DFT results

* palladium monotelluride (F4̄3m, No. 216): AM05 (remark: doubtful) Fermi-surface average of vF 7.253 10⁵ m/s